{"formula": "Ta2Mo2Se5S3", "case": "sheet", "xc": "r2SCAN", "remark": "doubtful: it includes the strain energy of another functional's geometry", "mixing energy relative to isostructural Mo4Se5S3 and Ta4Se5S3 sheets [meV atom⁻¹]": 9.758}